PtNiSr2N [#123]; DFT-r2SCAN; resistivity times mean free path along worst axis: 106 ×10⁻¹⁶ Ω m²
Cu4TeSeS2 [#82]; DFT-r2SCAN; resistivity times mean free path along worst axis: 14.9 ×10⁻¹⁶ Ω m²
InAg4P10 [#160]; DFT-r2SCAN; resistivity times mean free path along worst axis: 68.5 ×10⁻¹⁶ Ω m²
TiCr2Te4 [#8]; DFT-r2SCAN; resistivity times mean free path along worst axis: 112 ×10⁻¹⁶ Ω m²; spin polarisation of current: 100 %